Calculated properties

Lu<sub>2</sub>O<sub>3</sub>S<sub>3</sub>Y<sub>2</sub> in C2 / PBE (remark: doubtful: the cell and its end members may not have kept one structure) / ΔH<sub>mix</sub> relative to YLuO<sub>3</sub> (R32) and YLuS<sub>3</sub> (R32) 110.0 meV atom⁻¹